Simulation summary

Formula	Symmetry	Theory	Result
Hf7Co2As2	No. 44	r2SCAN meta-GGA	shortest Hf–Co distance 2.52 angstrom; shortest Hf–As distance 2.75 angstrom
Ce3TiSb5	No. 193	r2SCAN+rVV10	bare conduction-electron plasma energy Ep 2.77 eV; unscreened plasma energy (minimum over polarisation directions) 1.76 eV; lowest plasmon energy ħω_pl 15.01 eV; total solar absorptance of an opaque surface 49 %; light transmittance τv of a 10 nm layer 24 %; hyperbolic spectral bandwidth Δ(ħω) 0.00 eV
Zr2Ta3Si4	P21/c	r2SCAN meta-GGA	⟨q_Bader⟩(Zr) 1.45 e; ⟨q_Bader⟩(Ta) 0.78 e; ⟨q_Bader⟩(Si) -1.31 e
FeGeIrO6	P-31c	r2SCAN+U	principal EFG component Vzz at the Fe site -0.61 ×10²¹ V/m²; asymmetry parameter η of the Fe EFG tensor 0.00; principal EFG component Vzz at the Ge site 1.68 ×10²¹ V/m²; asymmetry parameter η of the Ge EFG tensor 0.00; magnitude of CQ(Ge) 7.97 MHz; highest ν_NQR(Ge) 1.33 MHz
lanthanum orthoferrite (LaFeO3)	No. 74	r2SCAN+U	number of electrons in occupied 5d states per La atom 1.2; band center ε_5d − E_VBM of occupied La states -3.04 eV; number of electrons in occupied 4f states per La atom 0.2; band center ε_4f − E_VBM of occupied La states -2.19 eV; number of electrons in occupied 3d states per Fe atom 5.7; band center ε_3d − E_VBM of occupied Fe states -5.51 eV
BiMnBr5	C2/c	r2SCAN+U+rVV10	E_hull 99 meV atom⁻¹; crystallographic density Dx 4.49 g/cm3; heat of formation with spin-orbit effects included -0.852 eV/atom
VCrB3	Cmcm	r2SCAN meta-GGA	mean atomic volume 8.2 Å³ per atom
LuCu2Si2	No. 139	r2SCAN meta-GGA	plasma energy ħω_p 4.85 eV; √⟨v_F²⟩ 8.41 ×10⁵ m/s; figure of merit ρ0λ 18.3 ×10⁻¹⁶ Ω m²; ωp,min 4.45 eV; maximum plasma frequency 5.04 eV; resistivity × MFP along the best axis 18.1 ×10⁻¹⁶ Ω m²
Pr3Mn2Sb3O14	No. 166	r2SCAN+U	⟨q_Bader⟩(Pr) 2.26 e; ⟨q_Bader⟩(Mn) 1.55 e; ⟨q_Bader⟩(Sb) 3.07 e; ⟨q_Bader⟩(O) -1.36 e
Cr3Se4	No. 164	r2SCAN+rVV10	wavelength of the dip in R(λ) 520 nm; reflectivity at the dip 28 %
NaBeScTe3	No. 63	r2SCAN+rVV10	E_form -1.03 eV/atom
V2WCr	No. 71	r2SCAN meta-GGA	⟨q_Bader⟩(V) 0.52 e; ⟨q_Bader⟩(W) -0.90 e; ⟨q_Bader⟩(Cr) -0.14 e
VCr2Si	No. 40	r2SCAN meta-GGA	elastic stiffness constant C11 453 GPa; elastic stiffness constant C12 80.6 GPa; elastic stiffness constant C13 79.9 GPa; elastic stiffness constant C22 396 GPa; elastic stiffness constant C23 104 GPa; elastic stiffness constant C33 400 GPa
ScNiGe	Pnma	r2SCAN meta-GGA	bare conduction-electron plasma energy Ep 3.56 eV; unscreened plasma energy (minimum over polarisation directions) 2.84 eV; lowest plasmon energy ħω_pl 16.86 eV; total solar absorptance of an opaque surface 50 %; light transmittance τv of a 10 nm layer 30 %; hyperbolic spectral bandwidth Δ(ħω) 0.00 eV
Ca4P6O19	No. 2	r2SCAN meta-GGA	elastic stiffness constant C45 2.8 GPa; elastic stiffness constant C46 -3.6 GPa; elastic stiffness constant C56 0.0 GPa
Sr17Ge6N14	No. 2	r2SCAN meta-GGA	shortest Ge–N distance 1.79 angstrom; shortest Sr–N distance 2.43 angstrom; shortest Sr–Ge distance 3.13 angstrom
Y6RhS4	No. 63	r2SCAN meta-GGA	E_form -1.84 eV/atom
VWIr6	P4/mmm	r2SCAN meta-GGA	(ρλ)_max (worst transport axis) 10.8 ×10⁻¹⁶ Ω m²
SrCaMg2Sn2	P3m1	HSE06 hybrid DFT	calculated band gap with SOC 0.00 eV
CrTa4S8	P63/mmc	r2SCAN meta-GGA	E_form -1.27 eV/atom
La2NiGa7	No. 109	r2SCAN meta-GGA	CIELAB lightness L* 81; redness (a*) 0.00; colour coordinate b* 1; chroma in the CIE L*a*b* colour space 1
La2Ni4GeP3	No. 115	r2SCAN meta-GGA	ε2^inter(0.5 eV) 43; ε2^inter(0.75 eV) 32; ε2^inter(1 eV) 23; ε2^inter(1.25 eV) 18; ε2^inter(1.5 eV) 15; ε2^inter(2 eV) 15
SrV4O9	No. 85	r2SCAN+U	linear pressure coefficient of Eg -9.2 meV/GPa; calculated dE_g/d ln V 0.33 eV; calculated volume deformation potential of the minimum direct band gap 0.33 eV; d(log moment)/d(log volume) 0.11; bulk modulus 35.8 GPa
V4Mo2Al3C3	No. 15	r2SCAN meta-GGA	wavelength of the dip in R(λ) 540 nm; reflectivity at the dip 42 %